α-cristobalite SiO2(101) with 4.9 Q³ silanols/nm², surface O atom (bonded to H and Si, and to Hf of the adsorbate; 0.1 Å above the adsorbate-free surface's top heavy atom) beside the adsorbed product of the step Ge-O-H* + Hf(NMe2)4 → Ge-O-Hf(NMe2)3* + HNMe2 (earlier: GeCl4 binds at O-H and loses Cl as HCl, then H2O replaces the grafted group's Cl with OH, releasing HCl (three times)), adsorbed at an areal density of 0.61/nm² | HSE06 ΔSCF on r2SCAN+rVV10 geometries (remark: its lab check passed, but had no case like this; the product may have lower forms) | core-level O 1s binding energy (from the vacuum level of the adsorbate-free surface, calibrated to one measured line) 538.93 eV | core-level O 1s binding-energy shift (relative to the substrate's own line) 0.98 eV
amine-functionalized monoclinic HfO2(001) bearing 3.8 bridging NH2 and 3.8 bridging OH groups per square nanometer, O atom (bonded to C, and to 2 Hf of the surface) of intact adsorbed acetic acid, adsorbed at an areal density of 0.95/nm² | PBEsol ΔSCF on r2SCAN+rVV10 geometries (remark: its lab check passed, but had no case like this; the surface is metastable, as it has a lower form; at best metastable, as a reacted form is lower; a bond of the surface opens) | core-level O 1s binding energy (from the vacuum level of the adsorbate-free surface, calibrated to one measured line) 536.03 eV | core-level O 1s binding-energy shift (relative to the substrate's own line) 1.21 eV